crystal & system & method & remark & result \\
\hline
amorphous SiO2 with 4.1 OH per nm² & bis(1-dimethylamino-2-propoxo)nickel adsorbed, 1.45 nm² cell & r2SCAN+rVV10 & not checked against measurements; one patch of a glass that a learned potential made; the slab has a lower form & E$_{ads}$ of the molecule (negative = bound) -1.97 eV \\
clean Ru(10-10) & reaction RuO4 → RuO3* + O*, supercell area 0.92 nm², p$_{gas}$ = 10 Pa & transition-state theory on optB88-vdW//r2SCAN+rVV10 & r2SCAN+rVV10 missed its lab check on sticking probabilities; a higher saddle may lie on the way; its electronic state is in doubt; other bonds change too; r2SCAN+rVV10's magnetism here may be an artefact & common logarithm of the rate coefficient for the reverse process (per second) at 250 °C 10.2 \\
amorphous HfO$_2$ film surface with an areal OH density of 6.7/nm² & tetrakis(dimethylamido)hafnium adsorbed on a full inhibitor layer of FC6H4NH2 (bound by FC6H4NH2 + OH* → C6H5NF* + H2O; 3.3 per nm²), in-plane cell area 1.19 nm² & transition-state theory on ωB97M-V//r2SCAN+rVV10 & not checked against measurements; one patch of a glass that a learned potential made; with estimated vibrations & Arrhenius E$_{des}$ for intact molecular desorption at 250 °C 0.83 eV; 150 °C rate constant for desorption as the intact molecule, as log10(k/s⁻¹) 9.2; 250 °C rate constant for desorption as the intact molecule, as log10(k/s⁻¹) 11.1; 350 °C rate constant for desorption as the intact molecule, as log10(k/s⁻¹) 12.4 \\
clean TiN(100) & reaction MoO2Cl2 → MoO2Cl* + Cl* at a full inhibitor layer of 1,3-diisopropylimidazol-2-ylidene (bound by IiPr → C9H15N2* + ½ H2; 1.7 per nm²), less one molecule per cell,, supercell area 1.78 nm², p$_{gas}$ = 10 Pa & transition-state theory on optB88-vdW//r2SCAN+rVV10 & not checked against measurements; its electronic state is in doubt; with estimated vibrations & Arrhenius activation energy of the surface reaction starting from the adsorbed state at 400 °C 0.89 eV; log10 of the rate constant from the adsorbed state in s⁻¹ at 400 °C 6.5; common logarithm of the rate coefficient for the reverse process (per second) at 400 °C 10.1; log10(r$_{fwd}$ / s⁻¹) per site at 400 °C, reverse reaction neglected 4.2 \\
clean W(110) & reaction MoCl5 → MoCl5* (between the inhibitors) at a full inhibitor layer of butanethiol (bound by BuSH → C4H9S* + ½ H2; 6.1 per nm²), less one molecule per cell,, supercell area 1.48 nm², p$_{gas}$ = 10 Pa & transition-state theory on r2SCAN+rVV10 & not checked against measurements; from a constrained structure, not a true saddle; the adsorbed precursor is ionized, so this holds only at about one per cell; the inhibitors move aside, over an unknown barrier; the reference layer relaxed to a lower form; the top may be a constrained point on the way into the layer; with estimated vibrations & log10(net TOF / s⁻¹) at 250 °C, without competing reactions 4.1; log10(net TOF / s⁻¹) at 400 °C, without competing reactions 4.1; log10(net TOF / s⁻¹) at 550 °C, without competing reactions 4.0 \\
clean Cu(111) & reaction Ru(tmm)(CO)3 → Ru(tmm)(CO)2* + CO* (Ru(tmm)(CO)3 = tricarbonyl(trimethylenemethane)ruthenium) at a full inhibitor layer of (dimethylamino)dimethyl(octyl)silane (bound by SiMe2(nOct)(NMe2) → SiC12H28N* + ½ H2; 1.3 per nm²), less one molecule per cell,, in-plane cell area 1.48 nm² & r2SCAN+rVV10 & not checked against measurements & energy of the transition state with respect to the separated reactants -0.87 eV; activation energy from the adsorbed state 0.37 eV; E$_{TS}$(inhibited) − E$_{TS}$(uninhibited), each at its best site -0.25 eV; E(adsorbed products) − E(separated reactants) -1.62 eV \\
wurtzite-type CoO(0001) surface with a bridging OH coverage of 5.7 nm⁻² (model of the native oxide of Co) & reaction C3H9Si* + H2 → C3H10Si + H* at a full inhibitor layer of (dimethylamino)trimethylsilane (bound by SiMe3(NMe2) + H* → SiC3H9* + C2H7N; 2.8 per nm²), supercell area 1.40 nm², p$_{gas}$ = 10 Pa & transition-state theory on optB88-vdW//r2SCAN+rVV10 & r2SCAN+rVV10 missed its lab check on layers' densities and losses; this method nearly closes the oxide's gap; with estimated vibrations & log10(net TOF / s⁻¹) at 150 °C, without competing reactions -15.2; log10(net TOF / s⁻¹) at 250 °C, without competing reactions -11.7; log10(net TOF / s⁻¹) at 350 °C, without competing reactions -9.3; log10(net TOF / s⁻¹) at 450 °C, without competing reactions -7.6 \\
disordered RuO2 layer on Ru(0001), with 3.8 OH per nm² (a model of ruthenium's native oxide) & MoCl5 adsorbed on a full inhibitor layer of acetylacetone (enol) (bound by Hacac + OH* → C5H7O2* + H2O; 2.5 per nm²), 1.57 nm² cell & r2SCAN+rVV10 & not checked against measurements; includes a rearrangement of the surface; one patch of a glass that a learned potential made & E$_{ads}$ of the molecule (negative = bound) -1.67 eV \\
Si(100)-(2×1), with one H on each dimer atom, carrying the product of Si-H* + Ru(cymene)(chd) → Si-Ru(cymene)(chd·H)* & reaction Ru(cymene)(chd·H)* + H2 → RuH(cymene)* + chd·H2, in-plane cell area 1.18 nm² & HSE06-D3(BJ)//r2SCAN+rVV10 & not checked against measurements; the precursor's own reaction is doubtful & reaction energy from the separated reactants to the separated products -0.49 eV \\
bare Mo(110) & MoF6 adsorbed on a full inhibitor layer of butylphosphonic acid (bound by BuPO3H2 → PC4H10O3* + ½ H2; 5.9 per nm²), less one molecule per cell,, 1.54 nm² cell & optB88-vdW//r2SCAN+rVV10 & not checked against measurements; the adsorbed precursor is ionized, so this holds only at about one per cell; the reference layer relaxed to a lower form & E$_{ads}$ of the molecule (negative = bound) -2.00 eV \\
amorphous Si2N2O with 1.7 NH2, 3.4 OH and 3.4 NH per nm² & bis(cyclopentadienyl)ruthenium adsorbed, 1.18 nm² cell, gas at 10 Pa & transition-state theory on HSE06-D3(BJ)//r2SCAN+rVV10 & not checked against measurements; one patch of a glass that a learned potential made; the slab has a lower form & log10 θ$_{eq}$ of the intact molecule at 250 °C, neglecting reactions -5.3 \\
amorphous Al$_2$O$_3$ film surface with an areal OH density of 7.2/nm² & bis(acetylacetonato)dioxomolybdenum adsorbed on a full inhibitor layer of bis(dimethylamino)dimethylsilane (bound by SiMe2(NMe2)2 + H* → SiC4H12N* + C2H7N; 1.8 per nm²), supercell area 1.11 nm², p$_{gas}$ = 10 Pa & transition-state theory on HSE06-D3(BJ)//r2SCAN+rVV10 & not checked against measurements; crowded by its periodic images; one patch of a glass that a learned potential made; the slab has a lower form; with estimated vibrations & log10 θ$_{eq}$ of the intact molecule at 250 °C, neglecting reactions -7.0 \\